hydroxylated (101) face of α-cristobalite SiO₂ with 4.9 OH nm⁻² present as single silanols, band of the scissor of CH2 bonded to C and Zn (one mode per cell) at the reacting site after the step Hf-O-H* + ZnEt2 → Hf-O-ZnEt* + C2H6 (earlier: HfCl4 binds at O-H and loses Cl as HCl, then H2O replaces the grafted group's Cl with OH, releasing HCl (three times)), supercell cross-section 1.6 nm² by PBEsol (remark: such values missed their lab check in r2SCAN+rVV10; another conformer than in r2SCAN+rVV10; the product may have lower forms) → harmonic vibrational wavenumber ν̃ 1382 1/cm
α-Al₂O₃ (R-3c), La_Al–Zr_Al, charge 0, spin 1/2, about C3 symmetry, nucleus: Zr with 6 O at 2.08 to 2.13 Å, part of the defect and with the most spin by DD-PBE0 on HSE06 geometries (remark: hardly checked against measurements for such a metal; much of the isotropic part may be the PAW potential's error; the isotropic part is numerically unsure by about 3 MHz; the orbital term is left out, and may be large; the isotropic part lacks core polarization) → ⁹¹Zr Fermi contact term A_iso 102 MHz
monoclinic HfO₂ (-111) surface after fluorination (18.3 × 10¹⁴ F atoms/cm²), surface Hf atom (bonded to 4 F and 4 O; 2.2 Å below the adsorbate-free surface's top heavy atom) beside intact adsorbed dicobalt hexacarbonyl tert-butylacetylene, coverage = 0.76/nm2 by r2SCAN ΔSCF on r2SCAN+rVV10 geometries (remark: its lab check passed, but had no case like this; the surface is metastable, as it has a lower form; its calibration, in a metal, may not carry over; a bond of the surface opens; less sure, as electrons probably drifted into a level that the hole pulls down; less sure for a transition metal in a compound) → Hf 4f7/2 core-level binding energy (CLBE, from the surface's pre-adsorption vacuum level, aligned to one measured peak) 24.73 eV
Zn₂SnO₄ (P₄₁₂₂) with 12.5% of the Sn sites occupied by Sb (1.5×10²¹ cm⁻³), periodic dopants in the neutral charge state, lattice vectors of the r2SCAN-relaxed undoped host, spin-orbit effects omitted by LAK on r2SCAN geometries (remark: not checked against measurements) → cell volume times rms matrix element of the dopant potential between conduction states separated by 0.81 Å⁻¹ and lying 1.69 eV from the band edge 67 eV Å³
clean Al(111) + 14.5 Cl/nm², recoil ejection of Al2Cl6 from the surface, whole Al₂Cl₆ group kicked along the outward surface normal, 1 Al–Cl bond to the surface, group's Al atom 1.21 Å below the topmost atom, 0.83 nm² cell, 0 K by RPBE on r2SCAN geometries (remark: the same calculation in r2SCAN missed its lab check on differences between elements' cohesive energies) → unrelaxed removal energy of neutral Al₂Cl₆ (all atoms fixed) 1.28 eV
pristine β-Si₃N₄(0001), C atom (in C12H9Co2O6; bonded to O and Co; C-O 1.23 Å, C-Co 1.66 Å) of reacted dicobalt hexacarbonyl tert-butylacetylene (split into C12H9Co2O6 (on N and Si) and H (on N)), coverage = 0.67/nm2 by r2SCAN ΔSCF on r2SCAN+rVV10 geometries (remark: not checked against measurements; the surface is metastable, as it has a lower form; other products may be lower) → initial-state part of the C 1s shift (relative to C bonded to O and Co in gaseous CCTBA, a mean over 6 such atoms) 0.82 eV
β-SiC, point defect Cᵢ, polytype 3C, 0 charge state, D2d site symmetry by RPBE at r2SCAN's lattice (remark: the ground state's spin is unsure) → C–C bond length at the defect 1.377 angstrom
elementary step COOH* + * → COH* + O* on Rh(100) by rev-vdW-DF2 (remark: this method missed its lab check) → forward activation barrier from the adsorbed reactant 1.04 eV
GaN, point defect Au_Ga, charge -1, spin 1/2, about C3v symmetry, nucleus: Ga with 4 N at 1.92 to 1.96 Å, 3.21 Å from the atom with the most spin, mean of 3 alike by r2SCAN on HSE06 geometries → nuclear quadrupole coupling constant (NQCC) of gallium-69 8.69 MHz, spin density integrated over the atom's Voronoi cell -0.001 electrons
clean anatase TiO₂(101) surface, ordered monolayer of the carboxylic acid C12H24O3 (R-COOH → RCOO* + H*, R = 11-hydroxyundecyl, H* on a surface anion), molecular coverage 5.17 nm⁻², 2 per periodic cell by rev-vdW-DF2 (remark: this kind of calculation missed its lab check; such changes were mostly too negative) → work function change upon coating (vacuum level shift, no band bending) -0.11 eV
clean Al-adatom AlN(000-1)-(2×2) surface, reaction B(C2H5)3(g) → B(C2H5)2* + C2H5* (dissociative adsorption; B(C2H5)2 goes to the N rest atom and C2H5 to the Al adatom) at an adatom and the nearest rest atom (bare Al and bare N), periodic surface cell, 1.00 nm² by HSE06-D3(BJ)//r2SCAN+rVV10 (remark: r2SCAN+rVV10 missed its lab check on barriers) → forward reaction barrier from the adsorbed state 0.43 eV, apparent activation energy (TS relative to the separated reactants) -1.55 eV, backward reaction barrier 1.99 eV, overall activation energy, largest rise from any state to a later one 0.43 eV
N₂H₄ adsorbed on (211)-oriented iridium after prior adsorption of 1.6 C₅H₅ groups per nm², cell cross-section 1.82 nm^2 by RPBE//rev-vdW-DF2 (remark: the same calculation in rev-vdW-DF2 missed its lab check on clean surfaces) → chemisorption or physisorption energy (negative if bound) -0.73 eV
diffusion of the pair of substitutional Mo and a vacancy on Al sites along the Σ5 (310)[001] symmetric tilt grain boundary in CsCl-type IrAl by PBEsol (remark: not checked against measurements; not relaxed in its magnetic state) → energy of the defect at the boundary minus that of the same defect in bulk IrAl -1.55 eV
reaction AlH(CH3)2* → Al(CH3)2* + H* on Al-terminated θ-CuAl2(001) precovered with 2.2 Me-amd per nm², 1.83 nm² cell, Me-amd: N,N'-dimethylacetamidinate by harmonic transition-state theory on RPBE//rev-vdW-DF2 (remark: the layer has a lower arrangement that the search missed) → log10 of the rate constant of the forward reaction in s⁻¹ at 200 °C 7.0, log10 of the rate constant of the forward reaction in s⁻¹ at 300 °C 8.1, log10 of the rate constant of the forward reaction in s⁻¹ at 400 °C 8.8, log10 of the backward rate constant in site⁻¹ s⁻¹ at 300 °C and unit coverages 11.5, log10 γ (reaction probability per gas-phase collision with the surface, no blocking by the layer, 300 °C) -3.7
amorphous Ga-Zn oxide (Ga:Zn = 2:1), O atom (bonded to 2 Ga and 1 Zn; 3.07 Å from the defect) at an O vacancy holding one H (charge +1; as H on metal; the missing O was bonded to 3 Ga; nearest metals Ga at 1.6 Å, Ga at 2.2 Å, Ga at 2.7 Å, Zn at 3.2 Å and Ga at 3.5 Å) by r2SCAN (remark: such values missed their lab check; a learned potential made the glass) → oxygen-17 quadrupolar coupling C_Q 5.11 MHz, EFG tensor asymmetry 0.68
OsSi (Pm-3m), free-standing wire, 0.94 nm across and running along [111],, 28 atoms per unit cell, composition Os₁₄Si₁₄, T = 300 K, transport along the wire axis by PBEsol on rescaled r2SCAN geometries (remark: not checked against measurements) → G_ball 6.76 G₀, ballistic conductance per unit area 0.751 ×10¹⁵ S/m², ballistic G/A as a fraction of the bulk value 1.55, conductivity normalised by its bulk value at the same constant τ 0.459